MnGa2Se4 (space group I-4), +1% uniaxial strain along [001], other dimensions held
functional: r2SCAN meta-GGA
net magnetic moment μ: 0.71 μ_B/atom